formula & system & theory & remark & result \\
\hline
a-Si₃N₄ with 4.3 NH₂/nm² and 4.3 NH/nm² & reaction RuO4 → RuO4* (in which the surface's Si-N bond parts) at a full inhibitor layer of butyltrihydroxysilane (bound by Si(nBu)(OH)3 + NH2* → SiC4H11O3* + NH3; 3.4 per nm²), 1.16 nm² cell & optB88-vdW//r²SCAN+rVV10 & not checked against measurements; a structure isn't fully relaxed; from a constrained structure, not a true saddle; its edge-sharing tetrahedra may be unusually reactive; its electronic state is in doubt; one patch of a glass that a learned potential made; the slab has a lower form & energy of the transition state with respect to the separated reactants 2.83 eV; activation energy Ea referenced to the adsorbed state 3.36 eV; ETS(inhibited) − ETS(uninhibited), each at its best site 2.64 eV \\
a-SiO₂ (4.1 OH/nm²) & reaction [C5H8O2]H* + RuO4 → [C5H8O2]ORuO2(OH)* at a full inhibitor layer of pivalic acid (bound by tBuCOOH + OH* → C5H9O2* + H2O; 2.8 per nm²), less one molecule per cell,, 1.45 nm² cell & rev-vdW-DF2//r²SCAN+rVV10 & not checked against measurements; one patch of a glass that a learned potential made; the slab has a lower form & energy of the transition state with respect to the separated reactants 0.91 eV; activation energy Ea referenced to the adsorbed state 1.37 eV; reaction energy from the separated reactants to the adsorbed products -1.06 eV \\
bare W(110) & reaction Ru(EtCp)2 → Ru(EtCp)* + EtCp* (Ru(EtCp)2 = bis(ethylcyclopentadienyl)ruthenium) at a full inhibitor layer of acetylacetone (enol) (bound by Hacac → C5H7O2* + ½ H2; 2.7 per nm²), 1.48 nm² cell & r²SCAN+rVV10 & not checked against measurements; a structure isn't fully relaxed; from a constrained structure, not a true saddle; the inhibitors move aside, over an unknown barrier & energy of the transition state with respect to the separated reactants 4.57 eV; activation energy Ea referenced to the adsorbed state 5.36 eV; ETS(inhibited) − ETS(uninhibited), each at its best site 7.98 eV \\
a-HfO₂ (6.7 OH/nm²) & reaction Hf(NEtMe)4 → HfC12H32N4(H)* (in which the surface's O-H bond parts, with what it took from the surface in brackets; Hf(NEtMe)4 = tetrakis(ethylmethylamido)hafnium) at a full inhibitor layer of aniline (bound by aniline + OH* → C6H6N* + H2O; 4.2 per nm²), less one molecule per cell,, 1.19 nm² cell & rev-vdW-DF2//r²SCAN+rVV10 & not checked against measurements; one patch of a glass that a learned potential made & energy of the transition state with respect to the separated reactants -0.50 eV; ETS(inhibited) − ETS(uninhibited), each at its best site 0.73 eV; reaction energy from the separated reactants to the adsorbed products -0.98 eV \\
clean ruthenium (0001) surface & reaction [C2H3O2]* + HfCl4 → Cl* + [C2H3O2]HfCl3* at a full inhibitor layer of acetic acid (bound by AcOH → C2H3O2* + ½ H2; 7.6 per nm²), 1.57 nm² cell & optB88-vdW//r²SCAN+rVV10 & not checked against measurements & energy of the transition state with respect to the separated reactants 1.09 eV; activation energy Ea referenced to the adsorbed state 1.56 eV \\
amorphous Al2O3 with 7.2 OH per nm² & reaction O-[C4H12NSi]* + AlMe3 → O-AlMe2* + [C4H12NSi]Me (AlMe3 = trimethylaluminium) at a full inhibitor layer of bis(dimethylamino)dimethylsilane (bound by SiMe2(NMe2)2 + H* → SiC4H12N* + C2H7N; 1.8 per nm²), 1.11 nm² cell & r²SCAN+rVV10 & not checked against measurements; from a constrained structure, not a true saddle; one patch of a glass that a learned potential made; the slab has a lower form & energy of the transition state with respect to the separated reactants 0.23 eV; activation energy Ea referenced to the adsorbed state 1.93 eV \\